DFT results

## Y8Cu3Au3Zn2 (I4/mmm, tetragonal)
HSE06 results
remark: doubtful: it includes the strain energy of another functional's geometry
E_mix (ref. Y4Au3Zn and Y4Cu3Zn, both P4/mmm): -8.415 meV/atom